* hydroxylated hexagonal La2O3(0001) at a coverage of 10.0 OH per nm², band of the O-H stretch of hydrogen-bonded OH bonded to three La (one mode per cell) at the reacting site after the step O-H* + O-HfCl3* → (O)2HfCl2* + HCl (earlier: HfCl4 binds at O-H and loses Cl as HCl), 1.2 nm² cell: DFT (PBEsol) (remark: such values missed their lab check in r2SCAN+rVV10; one of several forms of this termination; the product may have lower forms) harmonic wavenumber 3229 cm^-1